First-principles data

| Crystal | System | Method | Remark | Result |
|---|---|---|---|---|
| bare TiN(100) | reaction [C4H9S]* + Ru(dmbd)(CO)3 → [C4H9S]Ru(dmbd)(CO)2* + CO (Ru(dmbd)(CO)3 = tricarbonyl(2,3-dimethylbutadiene)ruthenium) at a full inhibitor layer of butanethiol (bound by BuSH → C4H9S* + ½ H2; 5.6 per nm²), less one molecule per cell,, 1.78 nm² cell | optB88-vdW//r2SCAN+rVV10 | not checked against measurements; from a constrained structure, not a true saddle; the reference layer relaxed to a lower form | transition-state energy (relative to the separated reactants) 2.14 eV |
| Si$_{3}$N$_{4}$ (amorphous) | reaction Si-N + HF → Si-F + H-N of one molecule with one Si-N bond, for one 1.78 Å Si–N bond chosen for its low-energy transition state, attacked Si coordinated by 4 N, leaving N by 3 Si, Si–N–Si angles 116° and 125° to that bond | r2SCAN+rVV10 | barely checked against measurements; a learned potential made the glass; probably about 0.2 eV too low, to judge by coupled cluster on molecules; the attacked bond doesn't fully break | transition-state energy (relative to the free gas and the empty glass) 0.18 eV |
| W (110), bare | reaction Mo(MeCp)(CO)2(NO) → O* + C8H7MoNO2* (Mo(MeCp)(CO)2(NO) = dicarbonyl(methylcyclopentadienyl)(nitrosyl)molybdenum) at a full inhibitor layer of acetylacetone (enol) (bound by Hacac → C5H7O2* + ½ H2; 2.7 per nm²), 1.48 nm² of surface per supercell | rev-vdW-DF2//r2SCAN+rVV10 | not checked against measurements; the top may be a constrained point on the way into the layer | transition-state energy (relative to the separated reactants) 0.48 eV |
| amorphous HfO$_{2}$ surface bearing 6.7 OH groups per nm² | reaction [C4H9S]* + HfCp2Me2 → Me* + [C4H9S]Hf(C5H5)2Me (HfCp2Me2 = bis(cyclopentadienyl)dimethylhafnium) at a full inhibitor layer of butanethiol (bound by BuSH + OH* → C4H9S* + H2O; 3.3 per nm²), 1.19 nm² of surface per supercell | ωB97M-V//r2SCAN+rVV10 | not checked against measurements; an unconfirmed saddle; one patch of a glass that a learned potential made | transition-state energy (relative to the separated reactants) 0.31 eV; activation barrier (from the adsorbed state) 1.18 eV |
| amorphous SiO2 with 4.1 OH per nm² | reaction O-H* + HfCp(NMe2)3 → O-Hf(C5H5)(NMe2)2* + HNMe2 (HfCp(NMe2)3 = (cyclopentadienyl)tris(dimethylamido)hafnium) at a full inhibitor layer of HCOOH (bound by HCOOH + OH* → CHO2* + H2O; 4.1 per nm²), less one molecule per cell,, 1.45 nm² cell | optB88-vdW//r2SCAN+rVV10 | not checked against measurements; from a constrained structure, not a true saddle; one patch of a glass that a learned potential made; other bonds change too; the slab has a lower form | transition-state energy (relative to the separated reactants) -1.74 eV; shift of the transition-state energy by the inhibitor (inhibited less uninhibited surface, each at its best site) 0.16 eV |
| Ru (0001), bare | reaction HfCp(NMe2)3 → Hf(C5H5)(NMe2)2* + NMe2* (HfCp(NMe2)3 = (cyclopentadienyl)tris(dimethylamido)hafnium) at a full inhibitor layer of pyridine (bound by pyridine → pyridine*; 2.5 per nm²), 1.57 nm² of surface per supercell | r2SCAN+rVV10 | not checked against measurements; the inhibitors move aside, over an unknown barrier | transition-state energy (relative to the separated reactants) 0.85 eV; activation barrier (from the adsorbed state) 1.86 eV; shift of the transition-state energy by the inhibitor (inhibited less uninhibited surface, each at its best site) 3.34 eV; reaction energy (from the separated reactants to the adsorbed products) -0.12 eV |
| hydroxylated α-Al2O3(0001), with 5.1 terminal OH and 5.1 bridging OH per nm² | reaction O-H* + HfCl4 → O-HfCl3* + HCl (first ligand exchange), 1.37 nm² cell | rev-vdW-DF2//r2SCAN+rVV10 | r2SCAN+rVV10 missed its lab check on barriers; a higher saddle may lie on the way | transition-state energy (relative to the separated reactants) -0.38 eV; reverse barrier (from the adsorbed products) 0.17 eV |
| amorphous hydrogenated silicon carbonitride (a-SiCN:H) containing 21 at.% hydrogen (Si$_{46}$N$_{32}$C$_{26}$H$_{28}$ model) | reaction Si-C + NH3 → Si-NH2 + H-C of one molecule with one Si-C bond, lowest of all such bonds tested | r2SCAN+rVV10 | barely checked against measurements; the glass is a bond-switching model; this glass's gap and easiest reactions may be those of defects; probably about 0.2 eV too low, to judge by coupled cluster on molecules | transition-state energy (relative to the free gas and the empty glass) 0.27 eV |
| hydroxylated monoclinic ZrO2(-111), with 4.5 bridging OH per nm² | reaction O-H* + Ru(EtCp)2 → O-Ru(EtCp)* + EtCpH (Ru(EtCp)2 = bis(ethylcyclopentadienyl)ruthenium) at a full inhibitor layer of (dimethylamino)trimethylsilane (bound by SiMe3(NMe2) + H* → SiC3H9* + C2H7N; 3.0 per nm²), 1.33 nm² cell | ωB97M-V//r2SCAN+rVV10 | not checked against measurements; from a constrained structure, not a true saddle | transition-state energy (relative to the separated reactants) 5.64 eV; activation barrier (from the adsorbed state) 6.34 eV; shift of the transition-state energy by the inhibitor (inhibited less uninhibited surface, each at its best site) 4.63 eV |
| bare (001) face of TiSi$_{2}$ in the C54 structure (Strukturbericht notation) | reaction Si(nPr)(OMe)3 → C6H15O3Si* + H* (by C-H scission; Si(nPr)(OMe)3 = trimethoxy(propyl)silane), 1.57 nm² of surface per supercell | r2SCAN+rVV10 | this method missed its lab check on barriers; the slab has a lower form | transition-state energy (relative to the separated reactants) -0.92 eV |
| Cu (111), bare | reaction [C4H9S]* + HfCp(NMe2)3 → NMe2* + [C4H9S]Hf(C5H5)(NMe2)2* (HfCp(NMe2)3 = (cyclopentadienyl)tris(dimethylamido)hafnium) at a full inhibitor layer of diethyl sulfide (bound by Et2S → C4H9S* + ½ H2; 2.7 per nm²), less one molecule per cell,, 1.48 nm² of surface per supercell | optB88-vdW//r2SCAN+rVV10 | not checked against measurements; an unconfirmed saddle | transition-state energy (relative to the separated reactants) 1.01 eV; activation barrier (from the adsorbed state) 2.19 eV |
| amorphous organosilicate dielectric (SiCOH) averaging 0.67 methyl groups per silicon atom (simulated as Si$_{27}$C$_{18}$O$_{45}$H$_{54}$) | reaction Si-CH3 + HCl → Si-Cl + CH4 of one molecule with one Si-CH3 bond, lowest of all such bonds tested | PBE0-D3(BJ) on r2SCAN+rVV10 geometries | barely checked against measurements; the glass is a bond-switching model; probably about 0.2 eV too low, to judge by coupled cluster on molecules | transition-state energy (relative to the free gas and the empty glass) 1.35 eV |